Calculated properties

- Na₂AcBiSe₄ in #10: HLE17 calculated largest eigenvalue gap in the neighborhood of the Fermi level 1.987 eV, calculated highest occupied to lowest unoccupied eigenvalue gap 1.987 eV
- thortveitite-type Ca₂As₂O₇, (110)-oriented surface, film thickness 11.1 Å: hybrid DFT (HSE06) average nearest-neighbor distance 1.783 Å, film thickness t from the outermost nuclear positions 9.965 Å, shortest interatomic contact 1.655 Å
- ilmenite ZnSnO₃, Hf on the Zn site (HfZn), substitution level 1/8: hybrid DFT (HSE06) unit-cell edge length a 5.342 Å, lattice parameter c 14.35 Å, average distance from the dopant site to its 6 nearest neighbors 2.096 Å, change in cell volume per atom 3.531 %
- Sc₆Se₅S in #12, neutral native S interstitial (Sᵢ), 36-atom cell, chemical potentials of the pure elements: hybrid DFT (HSE06) (remark: doubtful: it includes the strain energy of another functional's geometry) formation energy 1.93 eV
- Zr₃PtPd₂Al₃ in #189, (10-10)-oriented surface, film thickness 17.9 Å: HISS vacuum work function 3.58 eV
- K₂CdSnS₄ in #5, (100)-oriented surface, film thickness 14.2 Å: r2SCAN+D3(BJ) E_vac − E_CBM 3.71 eV
- ScCuO2, (11-20) film, about 10 Å thick, with In for the outermost Sc: DFT (LDA) calculated band gap Eg 0.99 eV
- RhPt₄Al₅ in #83: optPBE-vdW DOS within ~0.2 eV of EF 0.347 states/eV per atom